Calculated properties

Q: What does binary-encounter-Bethe (BEB) theory on Hartree-Fock orbitals with an ωB97M-V threshold give for gaseous IrMe2 (name: dimethyliridium) (remark: not checked against measurements)?
A: The total electron-impact ionization cross section Q_ion(8 eV) is 0.00557 Å², the total electron-impact ionization cross section Q_ion(10 eV) is 0.410 Å², the total electron-impact ionization cross section Q_ion(12 eV) is 1.18 Å² and the total electron-impact ionization cross section Q_ion(15 eV) is 2.75 Å².

Task: estimate the binary-encounter-Bethe (BEB) theory on G0W0 levels//ωB97X-D3(BJ) result for gaseous MoCpH (name: (cyclopentadienyl)hydridomolybdenum) (remark: not checked against measurements; a ground state's spin is unsure).
Answer: total electron-impact ionization cross section Q_ion(8 eV) 0.473 Å², total electron-impact ionization cross section Q_ion(10 eV) 1.54 Å², total electron-impact ionization cross section Q_ion(12 eV) 3.23 Å², total electron-impact ionization cross section Q_ion(15 eV) 5.73 Å², total electron-impact ionization cross section Q_ion(20 eV) 9.81 Å² and total electron-impact ionization cross section Q_ion(30 eV) 15.2 Å²

Task: estimate the binary-encounter-Bethe (BEB) theory on Hartree-Fock orbitals with an ωB97M-V threshold result for gaseous Rh(C2H4) (name: (ethylene)rhodium) (remark: not checked against measurements).
Answer: total electron-impact ionization cross section Q_ion(8 eV) 0.0657 Å² and total electron-impact ionization cross section Q_ion(10 eV) 0.675 Å²

Task: estimate the binary-encounter-Bethe (BEB) theory on G0W0 levels//ωB97X-D3(BJ) result for gaseous MoCpMe(CO) (name: carbonyl(cyclopentadienyl)(methyl)molybdenum) (remark: not checked against measurements; a ground state's spin is unsure).
Answer: total electron-impact ionization cross section Q_ion(8 eV) 0.299 Å², total electron-impact ionization cross section Q_ion(10 eV) 1.36 Å², total electron-impact ionization cross section Q_ion(12 eV) 2.93 Å², total electron-impact ionization cross section Q_ion(15 eV) 5.64 Å², total electron-impact ionization cross section Q_ion(20 eV) 10.9 Å² and total electron-impact ionization cross section Q_ion(30 eV) 18.3 Å²

Q: What does binary-encounter-Bethe (BEB) theory on G0W0 levels//ωB97X-D3(BJ) give for gaseous OsH2 (name: osmium dihydride) (remark: not checked against measurements)?
A: The total electron-impact ionization cross section Q_ion(8 eV) is 0.0234 Å², the total electron-impact ionization cross section Q_ion(10 eV) is 0.595 Å², the total electron-impact ionization cross section Q_ion(12 eV) is 1.47 Å², the total electron-impact ionization cross section Q_ion(15 eV) is 3.09 Å², the total electron-impact ionization cross section Q_ion(20 eV) is 5.19 Å² and the total electron-impact ionization cross section Q_ion(30 eV) is 7.46 Å².

Task: estimate the binary-encounter-Bethe (BEB) theory on G0W0 levels//ωB97X-D3(BJ) result for gaseous GaMe(OSiH3) (name: methyl(siloxo)gallium) (remark: not checked against measurements).
Answer: total electron-impact ionization cross section Q_ion(8 eV) 0.00199 Å², total electron-impact ionization cross section Q_ion(10 eV) 0.228 Å², total electron-impact ionization cross section Q_ion(12 eV) 0.625 Å², total electron-impact ionization cross section Q_ion(15 eV) 1.97 Å², total electron-impact ionization cross section Q_ion(20 eV) 4.84 Å² and total electron-impact ionization cross section Q_ion(30 eV) 8.68 Å²

Q: What does binary-encounter-Bethe (BEB) theory on Hartree-Fock orbitals with an ωB97M-V threshold give for gaseous MoCp(CO)2(NO) (name: dicarbonyl(cyclopentadienyl)(nitrosyl)molybdenum) (remark: not checked against measurements; its ionization threshold is unsure)?
A: The total electron-impact ionization cross section Q_ion(8 eV) is 0.0499 Å², the total electron-impact ionization cross section Q_ion(10 eV) is 0.763 Å² and the total electron-impact ionization cross section Q_ion(12 eV) is 2.04 Å².

Q: What does binary-encounter-Bethe (BEB) theory on G0W0 levels//ωB97X-D3(BJ) give for gaseous Hf(NMe2)3(OEt) (name: tris(dimethylamido)(ethoxo)hafnium) (remark: not checked against measurements)?
A: The total electron-impact ionization cross section Q_ion(8 eV) is 0.000894 Å², the total electron-impact ionization cross section Q_ion(10 eV) is 1.07 Å², the total electron-impact ionization cross section Q_ion(12 eV) is 2.76 Å², the total electron-impact ionization cross section Q_ion(15 eV) is 6.50 Å², the total electron-impact ionization cross section Q_ion(20 eV) is 15.1 Å² and the total electron-impact ionization cross section Q_ion(30 eV) is 27.4 Å².

Task: estimate the binary-encounter-Bethe (BEB) theory on G0W0 levels//ωB97X-D3(BJ) result for gaseous CuCp(NCMe) (name: (acetonitrile)(cyclopentadienyl)copper) (remark: not checked against measurements).
Answer: total electron-impact ionization cross section Q_ion(8 eV) 0.418 Å², total electron-impact ionization cross section Q_ion(10 eV) 1.30 Å², total electron-impact ionization cross section Q_ion(12 eV) 2.28 Å², total electron-impact ionization cross section Q_ion(15 eV) 4.67 Å², total electron-impact ionization cross section Q_ion(20 eV) 9.10 Å² and total electron-impact ionization cross section Q_ion(30 eV) 15.9 Å²

Task: estimate the binary-encounter-Bethe (BEB) theory on G0W0 levels//ωB97X-D3(BJ) result for gaseous Ga(NEtMe)3 (name: tris(ethylmethylamido)gallium) (remark: not checked against measurements).
Answer: total electron-impact ionization cross section Q_ion(8 eV) 0.0542 Å², total electron-impact ionization cross section Q_ion(10 eV) 1.02 Å², total electron-impact ionization cross section Q_ion(12 eV) 2.22 Å², total electron-impact ionization cross section Q_ion(15 eV) 5.81 Å², total electron-impact ionization cross section Q_ion(20 eV) 14.1 Å² and total electron-impact ionization cross section Q_ion(30 eV) 26.1 Å²

Q: What does binary-encounter-Bethe (BEB) theory on G0W0 levels//ωB97X-D3(BJ) give for gaseous Ru(chd)(CO) (name: carbonyl(1,3-cyclohexadiene)ruthenium) (remark: not checked against measurements)?
A: The total electron-impact ionization cross section Q_ion(8 eV) is 0.119 Å², the total electron-impact ionization cross section Q_ion(10 eV) is 1.34 Å², the total electron-impact ionization cross section Q_ion(12 eV) is 2.90 Å², the total electron-impact ionization cross section Q_ion(15 eV) is 5.92 Å², the total electron-impact ionization cross section Q_ion(20 eV) is 11.5 Å² and the total electron-impact ionization cross section Q_ion(30 eV) is 19.2 Å².

Q: What does binary-encounter-Bethe (BEB) theory on G0W0 levels//ωB97X-D3(BJ) give for gaseous NbCl (name: niobium monochloride) (remark: not checked against measurements)?
A: The total electron-impact ionization cross section Q_ion(8 eV) is 0.205 Å², the total electron-impact ionization cross section Q_ion(10 eV) is 1.19 Å², the total electron-impact ionization cross section Q_ion(12 eV) is 2.20 Å², the total electron-impact ionization cross section Q_ion(15 eV) is 4.18 Å², the total electron-impact ionization cross section Q_ion(20 eV) is 6.60 Å² and the total electron-impact ionization cross section Q_ion(30 eV) is 9.17 Å².

Q: What does binary-encounter-Bethe (BEB) theory on G0W0 levels//ωB97X-D3(BJ) give for gaseous Zn(EtCp) (name: (ethylcyclopentadienyl)zinc) (remark: not checked against measurements)?
A: The total electron-impact ionization cross section Q_ion(8 eV) is 0.0549 Å², the total electron-impact ionization cross section Q_ion(10 eV) is 0.999 Å², the total electron-impact ionization cross section Q_ion(12 eV) is 2.02 Å², the total electron-impact ionization cross section Q_ion(15 eV) is 4.24 Å², the total electron-impact ionization cross section Q_ion(20 eV) is 8.54 Å² and the total electron-impact ionization cross section Q_ion(30 eV) is 14.8 Å².

Q: What does binary-encounter-Bethe (BEB) theory on G0W0 levels//ωB97X-D3(BJ) give for gaseous AlH2(AsH3) (name: (arsine)dihydridoaluminium) (remark: not checked against measurements)?
A: The total electron-impact ionization cross section Q_ion(8 eV) is 0.346 Å², the total electron-impact ionization cross section Q_ion(10 eV) is 0.928 Å², the total electron-impact ionization cross section Q_ion(12 eV) is 1.78 Å², the total electron-impact ionization cross section Q_ion(15 eV) is 3.39 Å², the total electron-impact ionization cross section Q_ion(20 eV) is 6.12 Å² and the total electron-impact ionization cross section Q_ion(30 eV) is 9.05 Å².

Q: What does binary-encounter-Bethe (BEB) theory on G0W0 levels//ωB97X-D3(BJ) give for gaseous GeCl(NMe2)2 (name: chlorobis(dimethylamido)germanium) (remark: not checked against measurements)?
A: The total electron-impact ionization cross section Q_ion(8 eV) is 0.00404 Å², the total electron-impact ionization cross section Q_ion(10 eV) is 0.530 Å², the total electron-impact ionization cross section Q_ion(12 eV) is 1.52 Å², the total electron-impact ionization cross section Q_ion(15 eV) is 4.09 Å², the total electron-impact ionization cross section Q_ion(20 eV) is 9.56 Å² and the total electron-impact ionization cross section Q_ion(30 eV) is 17.3 Å².

Task: estimate the binary-encounter-Bethe (BEB) theory on G0W0 levels//ωB97X-D3(BJ) result for gaseous VCpF (name: (cyclopentadienyl)fluorovanadium) (remark: not checked against measurements).
Answer: total electron-impact ionization cross section Q_ion(8 eV) 0.0170 Å², total electron-impact ionization cross section Q_ion(10 eV) 0.398 Å², total electron-impact ionization cross section Q_ion(12 eV) 1.22 Å², total electron-impact ionization cross section Q_ion(15 eV) 2.77 Å², total electron-impact ionization cross section Q_ion(20 eV) 6.12 Å² and total electron-impact ionization cross section Q_ion(30 eV) 11.1 Å²